DFT results

VO3H [#11] by r2SCAN + SOC → bandgap (r2SCAN, SOC included) 2.30 eV
Rb3Sr2PaSe6 [#12] by r2SCAN + SOC → bandgap (r2SCAN, SOC included) 1.85 eV